Simulation summary

According to WC, a neutral Ti-on-Ge antisite in Ti6Ge2Si (P31m) (54-atom cell, from the pure elements) (remark: doubtful: it includes the strain energy of another functional's geometry) has a formation energy of 3.2 eV. At the HSE06 level, a neutral vanadium antisite on the W site in V3W (P4/mmm, no. 123) (W-rich case, periodic cell with 32 atoms) (remark: doubtful: it includes the strain energy of another functional's geometry) shows a formation energy of 0.2 eV. According to PBEsol, a neutral Ir-on-Ta antisite in TaNb5Ir2 (P-4m2) (32-atom cell, from the pure elements) has a formation energy of 0.1 eV. At the MACE-MPA-0 (machine-learned potential) level, a neutral missing Ge atom (next to 5 Ge and 5 Mo) in TaMo3Ge7Si (Pm, no. 6) (24-atom supercell, referenced to the pure elements) shows a formation energy of 1.9 eV. According to HSE06, a neutral missing Y atom in a sheet of YHSe2 (32-atom supercell, referenced to the pure elements) has a formation energy of 8.4 eV. At the HSE06 level, a neutral Ni-on-Sn antisite (9-fold site) in Ca2NiSn2 (C2/m) (30-atom cell, from the pure elements) (remark: doubtful: it includes the strain energy of another functional's geometry) shows a formation energy of 1.8 eV. At the LDA level, a neutral missing Au atom in Ni4AuAl3 (P4/mmm, no. 123) (32-atom supercell, referenced to the pure elements) (remark: doubtful: it includes the strain energy of another functional's geometry) shows a formation energy of 2.2 eV. At the r2SCAN level, a neutral Cu antisite on the Zr site (8-fold site) in Zr4RhCu3 (R-3m, no. 166) (32-atom supercell, referenced to the pure elements) shows a formation energy of 0.9 eV. At the OFR2 level, a neutral missing As atom (site 3 of 3) in La2Ni3AuAs4 (P-4m2, no. 115) (40-atom supercell, referenced to the pure elements) (remark: doubtful: it includes the strain energy of another functional's geometry) shows a formation energy of 1.2 eV. At the optB88-vdW level, a neutral missing Se atom (site 9 of 9) in Hf4TaSSe9 (P1, no. 1) (30-atom supercell, referenced to the pure elements) (remark: doubtful: it includes the strain energy of another functional's geometry) shows a formation energy of 3.4 eV. At the vdW-DF-cx level, a neutral He interstitial in Ba3PtAs4 (Immm) (40-atom cell, from the pure elements) (remark: doubtful: it includes the strain energy of another functional's geometry) shows a formation energy of 0.4 eV. According to LDA, a neutral missing H atom in KSrRhH6 (F-43m, no. 216) (36-atom supercell, referenced to the pure elements) (remark: doubtful: it includes the strain energy of another functional's geometry) has a formation energy of 1.7 eV. According to r2SCAN, a neutral missing Sn atom in Hf5AgSn3 (P63/mcm, no. 193) (36-atom supercell, referenced to the pure elements) has a formation energy of 2.1 eV. According to r2SCAN, a neutral As interstitial in In6PAs2Sb3 (Cm) (24-atom cell, from the pure elements) has a formation energy of 2.2 eV. At the MACE-MPA-0 (machine-learned potential) level, a neutral Cu interstitial defect in BaSe2O5 (C2/c, no. 15) (32-atom supercell, referenced to the pure elements) (remark: doubtful: it includes the strain energy of another functional's geometry) shows a formation energy of 1.5 eV. According to HSE06, a neutral Ga antisite on the Rh site in LaRhGa3 (I4mm, no. 107) (25-atom supercell, referenced to the pure elements) (remark: doubtful: it includes the strain energy of another functional's geometry) has a formation energy of 0.5 eV. According to r2SCAN, a neutral Co vacancy in VFeCoGa (F-43m) (32-atom cell, from the pure elements) (remark: doubtful) has a formation energy of 0.8 eV. At the PET-OMAD-S (machine-learned potential) level, a neutral missing Mo atom (site 4 of 5) in Mo12PtSi3 (Pmmm, no. 47) (32-atom supercell, referenced to the pure elements) shows a formation energy of 2.5 eV. At the MACE-MPA-0 (machine-learned potential) level, a neutral Cu antisite on the Ti site in TiRhCu (I4mm, no. 107) (27-atom supercell, referenced to the pure elements) shows a formation energy of 1.6 eV. At the r2SCAN+D3(BJ) level, a neutral S antisite on the Au site in AuHS (Aem2, no. 39) (48-atom supercell, referenced to the pure elements) shows a formation energy of 1.4 eV. At the LDA level, a neutral missing S atom (next to 3 Mo) in NbMo3S3Se5 (Cm, no. 8) (24-atom supercell, referenced to the pure elements) (remark: doubtful: it includes the strain energy of another functional's geometry) shows a formation energy of 3.9 eV. At the MACE-MPA-0 (machine-learned potential) level, a neutral B interstitial defect in BaFe2Al9 (P6/mmm, no. 191) (24-atom supercell, referenced to the pure elements) shows a formation energy of 1.6 eV. According to PBEsol, a neutral Cu vacancy in MoCuAl2 (P4/mmm) (32-atom cell, from the pure elements) has a formation energy of 1.3 eV. According to r2SCAN+rVV10, a neutral Cu antisite on the Ga site in CuGaSi2O6 (R3, no. 146) (40-atom supercell, referenced to the pure elements) (remark: doubtful: it includes the strain energy of another functional's geometry) has a formation energy of 1.6 eV. According to PBEsol, a neutral missing Mo atom in Nb3MoN4 (P-6m2, no. 187) (32-atom supercell, referenced to the pure elements) has a formation energy of -0.1 eV. At the HSE06 level, a neutral missing Ta atom in ScHfTaO6 (P42nm, no. 102) (36-atom supercell, referenced to the pure elements) (remark: doubtful: it includes the strain energy of another functional's geometry) shows a formation energy of 19.6 eV. According to MACE-MPA-0 (machine-learned potential), a neutral Si antisite on the Ag site in BaMg2AgSi (I4mm, no. 107) (25-atom supercell, referenced to the pure elements) has a formation energy of -0.2 eV. According to HSE06, a neutral vanadium antisite on the Al site (next to 6 Al, 3 V and 3 W) in V3WAl2C2 (P3m1, no. 156) (32-atom supercell, referenced to the pure elements) (remark: doubtful: it includes the strain energy of another functional's geometry) has a formation energy of 0.5 eV. According to PBEsol, a neutral missing As atom (site 3 of 5) in In2Ga4PAs5 (Cm, no. 8) (36-atom supercell, referenced to the pure elements) has a formation energy of 3.3 eV. At the r2SCAN level, a neutral H interstitial defect in U2IrC2 (I4/mmm, no. 139) (25-atom supercell, referenced to the pure elements) (remark: doubtful) shows a formation energy of -0.2 eV. According to PBEsol, a neutral S antisite on the Sn site (next to 2 Se and 4 Te) in Sn2SSeTe2 (C2/m, no. 12) (36-atom supercell, referenced to the pure elements) has a formation energy of 1.3 eV. According to PET-OMat-S (machine-learned potential), a neutral missing Ta atom (site 2 of 2) in PtSnTa2Se8 (P3m1, no. 156) (36-atom supercell, referenced to the pure elements) (remark: doubtful: it includes the strain energy of another functional's geometry) has a formation energy of 2.7 eV.